clean Ru(0001), C atom (bonded to 3 C) of intact adsorbed Pt(MeCp)Me3, θ = 0.99 nm⁻² by RPBE ΔSCF on r2SCAN+rVV10 geometries (remark: not checked against measurements; partly dissociated, with a bond stretched by over 18%; at best metastable, as a reacted form is lower) → core-level C 1s binding-energy shift (relative to C bonded to 3 C and Pt in gaseous Pt(MeCp)Me3, after adding the adsorbate-free surface's work function) -1.52 eV
2H-AlN, (C_N–C_N) defect complex, charge 0, atom: C with 4 Al at 1.93 to 2.00 Å, part of the defect by HSE06 ΔSCF on r2SCAN geometries (remark: such values missed their lab check) → C 1s XPS chemical shift vs. C on the N site (q = -1) 2.39 eV